DFT results

A neutral Ba vacancy in Ba2FeNbO6 (Amm2) (30-atom cell) was studied in DFT-PBE (remark: not the ground state), where its average outward displacement of the defect's nearest neighbors equals 0.031 Å and its maximum change in position of a host atom equals 0.476 Å. Within DFT-PBEsol, a neutral Si vacancy (site 6 of 10) in Ge2Si5 (Cm) (42-atom cell) is found to have an average outward displacement of the defect's nearest neighbors of -0.427 Å and a maximum change in position of a host atom of 0.681 Å. Within DFT-PBEsol, the neutral Va_Li defect in LiNO3 (R-3c) (simulation box of 40 atoms) is found to have an average outward displacement of the defect's nearest neighbors of 0.103 Å and a maximum change in position of a host atom of 0.124 Å. A neutral S-on-Se antisite in MoReS3Se (P3m1) (24-atom cell) was studied in PBE+D3(BJ) (remark: doubtful: the cells may differ in a second way, such as a distortion that only some of them made, so their differences needn't come from the stated change), where its average outward displacement of the defect's nearest neighbors equals -0.204 Å and its maximum change in position of a host atom equals 0.231 Å. Within DFT-PBEsol, the neutral Va_O defect (site 3 of 3) in Ge3SiO8 (C2/m) (simulation box of 36 atoms) is found to have an average outward displacement of the defect's nearest neighbors of 0.000 Å and a maximum change in position of a host atom of 0.287 Å. Within DFT-PBE, the neutral C_Al defect in Ti4CdAlC2 (P-6m2) (simulation box of 32 atoms) is found to have an average outward displacement of the defect's nearest neighbors of -0.035 Å and a maximum change in position of a host atom of 0.141 Å. The neutral Va_Te defect in In2TeSe (R3m) (simulation box of 28 atoms) was studied in r²SCAN+D3(BJ), where its average outward displacement of the defect's nearest neighbors equals -0.415 Å and its maximum change in position of a host atom equals 0.491 Å. A neutral Al vacancy (site 2 of 3) in GaAl3B2N6 (Cm) (36-atom cell) was studied in DFT-PBE, where its average outward displacement of the defect's nearest neighbors equals 0.095 Å and its maximum change in position of a host atom equals 0.217 Å. The neutral Va_N defect (next to 4 In, 1 Sc and 1 Y) in YScInN3 (I4mm) (simulation box of 30 atoms) was studied in DFT-PBEsol, where its average outward displacement of the defect's nearest neighbors equals 0.007 Å and its maximum change in position of a host atom equals 0.095 Å. The neutral Va_Se defect in WVS2Se2 (P-6m2) (simulation box of 24 atoms) was studied in PBE+D3(BJ), where its average outward displacement of the defect's nearest neighbors equals -0.077 Å and its maximum change in position of a host atom equals 0.101 Å. Within DFT-PBEsol, the neutral Va_Ti defect (next to 12 Ti) in HfTi2 (P-3m1) (simulation box of 24 atoms) is found to have an average outward displacement of the defect's nearest neighbors of -0.037 Å and a maximum change in position of a host atom of 0.140 Å. The neutral Va_Ba defect in rhombohedral BaTiO3 (simulation box of 35 atoms) was studied in DFT-PBEsol, where its average outward displacement of the defect's nearest neighbors equals 0.041 Å and its maximum change in position of a host atom equals 0.079 Å.